DFT results

Crystal  Case  Functional  Remark  Result
Mg-alloyed BaZrO3 perovskite with 1 Mg on the Ba sublattice per 8 formula units  stress-free, space group Amm2  r2SCAN+rVV10  not checked against measurements  mean Ba–X distance (X = bonded atom) 2.895 Å; shortest Ba bond length 2.689 Å; effective coordination number (ECN) of barium 10.6; max. Ba displacement from ideal site 0.16 Å; mean Mg–X distance (X = bonded atom) 2.142 Å; shortest Mg bond length 2.106 Å
(001)-stacked superlattice of perovskite-structured BaTiO3 and BaZrO3  alternating 1 and 1 cation layers, stress-free, Amm2 symmetry  r2SCAN+rVV10  not checked against measurements  mean Ba–X distance (X = bonded atom) 2.903 Å; shortest Ba bond length 2.821 Å; effective coordination number (ECN) of barium 11.8; max. Ba displacement from ideal site 0.12 Å; mean Ti–X distance (X = bonded atom) 1.909 Å; shortest Ti bond length 1.843 Å